- vacancy-ordered double perovskite Cs₂SnBr₆: DFT (LDA) volume 32 Å³ per atom
- Hf₂ZrTiO₈ (space group #121): DFT-HSE06 calculated band gap 5.1 eV
- CsAsCl₄ (space group #65): PET-OMAD-S (machine-learned potential) formation energy -1.1 eV per atom
- hexagonal diamond Si, uniaxial strain ε = +2.4% along [11̄00]: SCC-DFTB (tight binding) lowest optical phonon at the zone centre (negative if imaginary) 124.3 cm⁻¹